Computed values

CuHg2AlTe4 in I-42m
functional: r2SCAN+rVV10
bulk modulus B_0: 50 GPa

rock-salt titanium(II) oxide
functional: DFT-PBEsol
E_form: -2.4 eV atom⁻¹
measured: formation enthalpy = -517 kJ/mol (NaCl type)

CaAs2P in P-1, temperature: 300
functional: Boltzmann equation in the hybrid HSE06
mean phonon thermal conductivity at 300 K from Boltzmann transport with the HSE06 hybrid functional: 3.25 W m⁻¹ K⁻¹
min. principal κ_L (300 K, BTE, HSE06): 2.28 W m⁻¹ K⁻¹
anisotropy factor κ_lat(max)/κ_lat(min) at T = 300 K from the BTE with the HSE06 hybrid functional: 1.94
phonon ⟨Γ/ω⟩ at 300 K (HSE06, BTE): 1.70 %
proportion of lattice thermal conductivity due to interband phonon tunnelling at 300 K (Boltzmann transport, HSE06): 3.31 %

Ca4Ta2O9 in P-3c1
functional: DFT (r2SCAN)
computed bandgap: 5.1 eV